Computed values

1. amorphous oxide of In and Zn in the atomic ratio 1:1, In atom (bonded to 5 O at 2.02 to 2.20 Å), quenched structure 6, no defects: LAK on r2SCAN geometries (remark: such values missed their lab check, which had only other elements; a learned potential made the glass) quadrupole coupling C_Q of ¹¹⁵In 310 MHz
2. interstitial F at the coincidence interface of Al3Sc(111) with Si-terminated 3C-SiC(111), one solute atom per 1.16 nm², with SiC strained 4.1% and 4.1% to fit a 4:13 surface-cell match at 13.9° rotation: DFT (r2SCAN) (remark: not checked against measurements; an idealized interface, with no sites tried inside the SiC) segregation energy from an interstitial site in bulk Al3Sc (negative if bound) (most stable site) -1.10 eV
3. the gas-phase oxidative addition Ir(hfac)(CO) + CH3CH2I → Ir(C2H5)(hfac)I(CO), hfac: hexafluoroacetylacetonate: r2SCAN-D4//ωB97X-D3(BJ) (remark: the same calculation in ωB97M-V missed its lab check on transition metals' reaction enthalpies) reaction enthalpy at 298 K -248.2 kJ/mol
4. wurtzite GaN with 2.08% Li and 4.17% Si on the cation sublattice, σ = 0, Ga45Si2LiN48 SQS (one configuration), homogeneous P reversal, wurtzite → h-BN-like → inverted wurtzite: DFT (r2SCAN) (remark: the same calculation in r2SCAN+rVV10 missed its lab check; real films switch at far lower fields) intrinsic coercive field from the path's steepest slope (forward) 39.5 MV/cm, intrinsic coercive field from the path's steepest slope (backward) 39.7 MV/cm
5. reaction Ir(hfac)(CO)2(g) + 1/2 SiH(CH3)3(g) → Ir(s) + 1/2 Si(CH3)3(OC(CF3)(CHC(CF3)(O)))(g) + 1/2 Hhfac(g) + 2 CO(g), Hhfac: hexafluoroacetylacetone (enol), hfac: hexafluoroacetylacetonate: ωB97M(2) with measured sublimation enthalpies (remark: the same calculation in ωB97M-V missed its lab check) reaction enthalpy at 298 K 0.90 eV
6. Pt2Al3 in P-3m1, free-standing (01-12) nanofilm (thickness 0.42 nm), 6 atomic layers thick, [01-1-1] transport direction, T = 300 K: PBEsol + non-self-consistent spin-orbit coupling on rescaled r2SCAN geometries (remark: not checked against measurements) ballistic conductance per width 2.27 G₀/nm, ballistic conductance per cross-sectional area 0.417 ×10¹⁵ S/m², ratio to the bulk's ballistic conductance per area 0.976, ratio to the bulk's conductivity (at the same constant relaxation time) 0.515
7. amorphous In-Ga-Zn oxide (In:Ga:Zn = 1:2:1), O atom (bonded to 2 In, 1 Ga and 1 Zn; 4.00 Å from the defect) at an O vacancy (charge 0; the missing O was bonded to 2 Ga and 1 Zn; nearest metals Zn at 1.6 Å, Ga at 1.7 Å, Ga at 2.3 Å, Ga at 2.8 Å and Zn at 3.7 Å): LAK on r2SCAN geometries (remark: such values missed their lab check; a learned potential made the glass) quadrupole coupling C_Q of ¹⁷O 2.23 MHz
8. gas-phase reaction of Hf(N(CH3)2)4 with SiH2Cl2 to form Hf(N(CH3)2)3(SiHCl2) and HN(CH3)2: PBE0-D3(BJ)//ωB97X-D3(BJ) (remark: not checked against measurements; part of the path wasn't followed, so the barrier may be higher) transition-state enthalpy at 298 K (relative to the separated reactants, singlet path, step 2 of 2) 32.4 kJ/mol